Compound & Symmetry & System & Functional & Remark & Result \\
\hline
KH$_{2}$CoPO$_{5}$ & Pmn2$_{1}$ & Si incorporated on the P sublattice (SiP), 1 in 4 & PBEsol & - & substitution energy E$_{sub}$ -0.3 eV \\
PtGeTe & Pca2$_{1}$ & - & r2SCAN+rVV10 & - & calculated smallest direct gap 0.657 eV \\
SnIn$_{2}$AgAu$_{2}$ & P$\bar{4}$m2 & - & r2SCAN & - & cell parameter a 4.669 Å; unit-cell edge length c 6.376 Å \\
NiPtTi$_{6}$Si$_{8}$ & Pm & - & r2SCAN+rVV10 & - & density of states N(E) averaged over approximately E$_{F}$ ± 0.4 eV 0.557 states/eV per atom \\
Zr3WN6 & Cmc21 & neutral Zr vacancy (site 2 of 2), 40-atom cell, from the pure elements & optB86b-vdW & doubtful: it includes the strain energy of another functional's geometry & defect formation enthalpy ΔH$_{f}$ 7.9 eV \\
CaAl2Si2-type Mg$_{2}$BaAs$_{2}$(11$\bar{2}$0) slab & P$\bar{3}$m1 & 8.9 Å film & r2SCAN & - & CBM depth below vacuum 2.5 eV \\
TiNb2Si3Ge3 & C2 & - & PBEsol & - & density of states N(E) averaged over approximately E$_{F}$ ± 0.4 eV 0.304 states/eV per atom; Voigt–Reuss–Hill shear modulus 128.9 GPa; modulus of elasticity (Hill average) 305.8 GPa; ω$_{max}$(Γ) of the simulation cell 358.0 1/cm; enthalpy of mixing ΔH$_{mix}$ from the C222 end members TiNb$_{2}$Ge$_{6}$ and TiNb$_{2}$Si$_{6}$ 20.48 meV/atom; VRH Poisson's ratio 0.186 \\
Ga$_{7}$N$_{2}$P$_{5}$ & I$\bar{4}$m2 & - & MACE-MPA-0 (machine-learned potential) & - & Voigt–Reuss–Hill shear modulus 41.02 GPa; modulus of elasticity (Hill average) 106.2 GPa; c$_{11}$ 155.6 GPa; c$_{12}$ 48.31 GPa; c$_{13}$ 65.43 GPa; c$_{33}$ 110.8 GPa \\
Nb2Fe3Al & P63/mmc & - & PBEsol & - & formation energy per atom -0.3 eV/atom \\
rutile-type molybdenum(IV) oxide(110) slab & - & 13.9 Å film & SCAN+rVV10 & doubtful: it includes the strain energy of another functional's geometry & surface energy 1.7 J m-2 \\
NiTi$_{2}$Si$_{2}$ & P4/mbm & - & r2SCAN & - & density of states N(E) averaged over approximately E$_{F}$ ± 0.4 eV 0.537 states/eV per atom; Voigt–Reuss–Hill shear modulus 110.6 GPa; modulus of elasticity (Hill average) 273.0 GPa; c$_{11}$ 299.6 GPa; c$_{12}$ 98.35 GPa; c$_{13}$ 122.9 GPa \\
HfCu$_{2}$P$_{2}$ & P$\bar{3}$m1 & - & PBEsol & - & density of states N(E) averaged over approximately E$_{F}$ ± 0.4 eV 0.159 states/eV per atom \\